{"formula": "trigonal Co4MoNb", "sg": "P-3m1, No. 164", "case": "(10-10) facet, 8.1 Å thick film", "xc": "HSE06", "remark": "doubtful", "magnetic moment [Bohr magnetons per atom]": 1.15}